Computed values

VZnP2O7 (space group P-1, No. 2) / r2SCAN+SOC / magnetic anisotropy constant K 0.018 MJ/m³ / magnetocrystalline anisotropy (MCA) 0.014 meV per magnetic atom / spin magnetisation 0.29 T
NiMnAs4 (space group P2/m, No. 10) / r2SCAN+SOC / magnetic anisotropy constant K 0.12 MJ/m³ / magnetocrystalline anisotropy (MCA) 0.076 meV per magnetic atom